First-principles data

[DFT-r2SCAN] (001)-oriented Co₄MgGe₆ surface [I4̄2m, tetragonal], 12.9 Å slab: surface energy σ = 1.44 J/m2
[DFT-PBEsol] (100)-oriented IrHfCa surface [P4/nmm, tetragonal], 9.0 Å slab: surface energy σ = 1.30 J/m2
[DFT-HSE06] (110)-oriented Ti₅CN₄ surface [I4/mmm, tetragonal], 4.2 Å slab (remark: doubtful: it includes the strain energy of another functional's geometry): surface energy σ = 1.62 J/m2
[PET-OMat-S (machine-learned potential)] (100)-oriented Ga₃Co₄Ta surface [I4/mmm, tetragonal], 6.1 Å slab: surface energy σ = 1.58 J/m2
[MEAM (force field)] Co3Cu4 [I4mm], (100) surface, 3.7 Å film: surface energy σ = 1.68 J/m2
[MACE-MPA-0 (machine-learned potential)] GdPdSb [P63mc], (10-10) surface, 3.9 Å film: surface energy σ = 1.18 J/m2
[DFT-PBEsol] (100)-oriented Zn₂CdSTe₂ surface [I4̄m2, tetragonal], 4.2 Å slab: surface energy σ = 0.26 J/m2
[DFT-PBEsol] (101)-oriented Ga₃Cs₂ surface [I4/mmm, tetragonal], 11.6 Å slab: surface energy σ = 0.16 J/m2